DFT results

Compound	Symmetry	System	Theory	Remark	Barrier to splitting gaseous H2O in RPBE [eV]
rhombohedral Cu₄BaGe₂	R-3m	(0001) slab	RPBE	on (0001), with the saddle 0.30 eV below the gas	0.00